- C₂₆H₂₄Cl₂CoN₄O₈ (space group P1̄): r²SCAN+rVV10 magnitude of C_Q(Cl) 68.4 MHz, highest Cl NQR frequency 34.3 MHz
- MnPt₂Cu (space group P4/mmm): DFT (r2SCAN) shortest Pt–Cu distance 2.64 angstrom, shortest Mn–Pt distance 2.70 angstrom
- TaRhIrPd (space group Pmmm): DFT (r2SCAN) average interband ε₂ between 800 and 2500 nm 30
- CsK2NpO5 (space group Immm): DFT (r2SCAN) formation enthalpy -2.4 eV/atom
- CdFe₂I₈ (space group C2/m): r²SCAN+U+rVV10 formation enthalpy -0.3 eV/atom
- Cs2CdHfTe4 (space group Fddd): r²SCAN+rVV10 5p orbital population per Cs atom (occupied states) 6.0, mean energy of the filled cesium 5p states measured from the valence band edge -8.30 eV, 4d orbital population per Cd atom (occupied states) 10, mean energy of the filled cadmium 4d states measured from the valence band edge -8.26 eV, 5d orbital population per Hf atom (occupied states) 2.9, 5s orbital population per Te atom (occupied states) 1.8
- ScAgIn2 (space group P4/mmm): DFT (r2SCAN) electronic density of states at the Fermi level N(E_F) 0.56 per eV per atom
- Y₂CuGa₂ (space group C2/m): DFT (r2SCAN) average Bader charge of Y 1.61 e, average Bader charge of Cu -0.84 e, average Bader charge of Ga -1.19 e
- Ba2MnScS5 (space group Cmc21): r²SCAN+rVV10 mean energy of the filled sulfur 3p states measured from the valence band edge -2.16 eV
- Sr₃TiTaO₇ (space group Imm2): r²SCAN+U saturation magnetization 0.048 T, spin polarization P at the Fermi energy 73 %
- Rh₄Sn₃Ge (space group Pm): DFT (r2SCAN) imaginary part of the interband dielectric function at 3 eV 11, imaginary part of the interband dielectric function at 5 eV 11
- Y₂AlSi (space group Amm2): DFT (r2SCAN) electronic density of states at the Fermi level N(E_F) 0.33 per eV per atom
- roquesite (copper indium sulfide): DFT (r2SCAN) splitting of the top two valence bands 0.00 eV
- lead manganite (space group Pm3̄m): hybrid DFT (HSE06) theoretical E_gap 0.0 eV
- C6H8N2 (space group P21/c): r²SCAN+rVV10 shifted to the HSE06 gap RI (long-wavelength limit) 1.72, ε_∞ 2.97, optical constant n at 589 nm 1.76, static electronic birefringence 0.113, optical birefringence at 589 nm 0.126, Abbe coefficient 28
- NiPtGa6 (space group C2/m): DFT (r2SCAN) 4p orbital population per Ga atom (occupied states) 2.0, occupied Ga 4p band center relative to the Fermi level -3.78 eV